With DFT (r2SCAN), we obtain for RhZn2In [I4/mmm, #139] an unscreened intraband plasma energy of 5.36 eV, a smallest principal value of unscreened ħω_p of 4.07 eV, a first (lowest) plasmon energy of 14.03 eV, a solar absorptance of an opaque sample of 45 %, a fraction of daylight transmitted by a 10-nm-thick film of 24 % and a hyperbolic window width of 0.00 eV.

With r2SCAN shifted to the HSE06 gap, we obtain for Cs2HfMo3O12 [C2/c, #15] a long-wavelength limit of the optical refractive index n_∞ of 1.84, an ε_inf of 3.37, a n at 589 nm of 1.88, a long-wavelength birefringence of 0.057, a birefringence at 589 nm of 0.061 and an Abbe number V_d of 30.

With r2SCAN+rVV10, we obtain for C13H16ClN3O2S [P-1, #2] an effective mass m_n* for electrons 13° away from the c axis of 5.1 m0, an effective mass of electrons at an angle of 16° to the normal of the (100) plane of 19 m0 and an electron effective mass m* along a direction tilted 5° from the reciprocal axis b* of 29 m0.

Calculations on CaPb3 [Pm-3m, #221] with DFT (r2SCAN) yield an imaginary part of the dielectric constant due to interband transitions at 3 eV of 5.1 and an imaginary part of the dielectric constant due to interband transitions at 5 eV of 6.8.